CaCuBi (space group P63mc), (10-10) surface, 4.0 Å film
functional: DFT (PBEsol)
E_vac − E_VBM: 3.60 eV

Ag₂GeS₂Se (space group Cmc2₁), (110) facet, 18.0-Å-thick slab
functional: vdW-DF3-opt2
E_vac − E_VBM: 5.77 eV

barium molybdate (space group P2₁/m), (001) facet, 14.9-Å-thick slab
functional: hybrid DFT (HSE06)
E_vac − E_VBM: 6.68 eV

zirconium trisulfide (space group P2₁/m), ultrathin sheet, layer count 1
functional: DFT (LDA)
E_vac − E_VBM: 6.12 eV

Fr2RbNbTe4 (space group I-42m), (100) surface, 13.8 Å film
functional: HSEsol
remark: doubtful: the cells may differ in a second way, such as a distortion that only some of them made, so their differences needn't come from the stated change
E_vac − E_VBM: 5.25 eV

rubidium scandium oxide (RbScO₂), film, in (110) orientation,, ca. 10 Å thick, in the ordered crystal's own setting, outermost Rb sites occupied by Cs
functional: SCAN+rVV10
E_vac − E_VBM: 4.22 eV

RhTeBr (space group P21/m), sheet, 2 layers
functional: r²SCAN+rVV10
E_vac − E_VBM: 6.01 eV

potassium silver telluride (KAg₃Te₂) (space group C2/m), (110) facet, 8.6-Å-thick slab
functional: DFT (PBEsol)
E_vac − E_VBM: 3.97 eV

B₂S₂O₉ (space group C2), ultrathin sheet, layer count 1
functional: SOGGA
E_vac − E_VBM: 9.48 eV

Nb₃AsP₂ (space group Fdd2), (010) facet, 7.1-Å-thick slab
functional: DFT (r2SCAN)
E_vac − E_VBM: 4.06 eV

NaGeP (space group P6₃mc), (112̄0) facet, 7.2-Å-thick slab
functional: HISS
E_vac − E_VBM: 4.16 eV

chromium aluminum selenide (CrAlSe₃) (space group P2₁/m), ultrathin sheet, layer count 1
functional: hybrid DFT (HSE06)
E_vac − E_VBM: 6.17 eV

AcHO₂ (space group P2₁/m), (100) facet, 13.0-Å-thick slab
functional: r²SCAN+D3(BJ)-ATM
E_vac − E_VBM: 4.62 eV

orthorhombic beryllium silicon nitride (space group Pna2₁), (100) facet, 12.4-Å-thick slab
functional: DFT (PBEsol)
E_vac − E_VBM: 5.82 eV

thallium indium bromide (Tl₄InBr₅) (space group I4/m), (100) facet, 20.7-Å-thick slab
functional: r²SCAN+rVV10
E_vac − E_VBM: 5.40 eV

USb₂O₆ (space group C2/m), ultrathin sheet, 2 layers thick
functional: TASK
E_vac − E_VBM: 6.16 eV

magnesium titanate (space group P1̄), (100) facet, 5.0-Å-thick slab
functional: r²SCAN+rVV10
E_vac − E_VBM: 6.11 eV

SnPt₂S₂Se₄ (space group C2/m), ultrathin sheet, 2 layers thick
functional: TM
E_vac − E_VBM: 5.75 eV

magnesium zinc phosphide (MgZn₂P₂) (space group P3̄m1), (112̄0) facet, 7.8-Å-thick slab
functional: TASK
E_vac − E_VBM: 4.71 eV

WMo₂S₅Te, neutral Vac_S center (site 5 of 5) in a sheet, 27-atom host supercell
functional: DFT (r2SCAN)
remark: doubtful
E_vac − E_VBM: 5.20 eV

calcium magnesium sulfide (Ca₂MgS₃) (space group P3̄m1), (101̄0) facet, 10.1-Å-thick slab
functional: DFT (LDA)
E_vac − E_VBM: 5.26 eV

strontium gold nitride (Sr₂AuN) (space group R3̄m), (112̄0) facet, 7.6-Å-thick slab
functional: vdW-DF2
E_vac − E_VBM: 3.18 eV

CsAcS2 (space group R-3m), (11-20) surface, 8.9 Å film
functional: r²SCAN+rVV10
E_vac − E_VBM: 4.27 eV

Ba2NiF6 (space group P-3m1), (0001) surface, 9.0 Å film
functional: r²SCAN+rVV10
E_vac − E_VBM: 4.57 eV